DFT results

When GaAlAsSb (#25) (at 4.5 GPa) is calculated with DFT (r2SCAN) (remark: doubtful: the pseudopotential, basis or grid may have caused an error), the lowest zone-centre optic mode frequency (negative when imaginary) is 67.75 cm^-1. We ran PET-MAD-S 1.6 (machine-learned potential) on InGa3AlAs2Sb3 (#8) (at 4.5 GPa) and found that its lowest zone-centre optic mode frequency (negative when imaginary) is 37.32 cm^-1. We ran SevenNet-0 (machine-learned potential) on RuPtO4 (#65) and found that its lowest zone-centre optic mode frequency (negative when imaginary) is 110.5 cm^-1. When ZnInAsSe (#160) is calculated with hybrid DFT (HSE06), the lowest zone-centre optic mode frequency (negative when imaginary) is 49.76 cm^-1. When FeNiP (#129) is calculated with DFT-PBEsol, the lowest zone-centre optic mode frequency (negative when imaginary) is 63.26 cm^-1. We ran rVV10 on Zr2SiPTe2 (P-4m2) and found that its lowest zone-centre optic mode frequency (negative when imaginary) is 61.22 cm^-1. When ilmenite-type MgGeO3 (R-3) (-3% uniaxial strain along [0001], other dimensions held) is calculated with DFT-PBEsol, the lowest zone-centre optic mode frequency (negative when imaginary) is 205.3 cm^-1, the average high-frequency dielectric constant is 3.663, the n_avg (long-wavelength limit, mean over directions) is 1.914 and the double refraction (n_e − n_o) is -0.102. In the lab, unstrained MgGeO3 (phase not stated) shows a refractive index of 1.755 (at 589 nm, middle principal value). We ran DFT-PBEsol on KNa2LaI6 (R3) (+0.5% biaxial strain in the (0001) plane) and found that its lowest zone-centre optic mode frequency (negative when imaginary) is 26.89 cm^-1, its average high-frequency dielectric constant is 3.535, its n_avg (long-wavelength limit, mean over directions) is 1.880 and its double refraction (n_e − n_o) is 0.008. When MgZn3O4 (P-43m) is calculated with GAM, the lowest zone-centre optic mode frequency (negative when imaginary) is 152.2 cm^-1. When SiP (P-3m1) is calculated with rVV10, the lowest zone-centre optic mode frequency (negative when imaginary) is 109.6 cm^-1, the orientation-averaged phonon thermal conductivity at 300 K is 61.26 W m-1 K-1, the phonon thermal conductivity perpendicular to the c-axis at 300 K is 89.88 W m-1 K-1, the lattice thermal conductivity κ_L along c at 300 K is 4.002 W m-1 K-1 and the mean κ_lat of the monoisotopic crystal at T = 300 K is 62.76 W m-1 K-1. When NbGa (Cmcm) (-1% biaxial strain in the (010) plane) is calculated with HSEsol, the lowest zone-centre optic mode frequency (negative when imaginary) is 92.95 cm^-1. We ran DFT-PBEsol on Sr2Pb4Sb3As (#8) and found that its lowest zone-centre optic mode frequency (negative when imaginary) is 30.62 cm^-1. When GeSi5C2 (#38) is calculated with DFT (r2SCAN), the lowest zone-centre optic mode frequency (negative when imaginary) is 92.89 cm^-1. When Cd2HgSe3 (#9) (+1.5% biaxial strain in the (001) plane, other dimensions held) is calculated with DFT (r2SCAN), the lowest zone-centre optic mode frequency (negative when imaginary) is 25.59 cm^-1. We ran HSE06+D3(BJ) on Ti2PtS4Se2 (#156) and found that its lowest zone-centre optic mode frequency (negative when imaginary) is 33.24 cm^-1. We ran DFT-PBEsol on Rb2PdH2 (#139) and found that its lowest zone-centre optic mode frequency (negative when imaginary) is 45.78 cm^-1.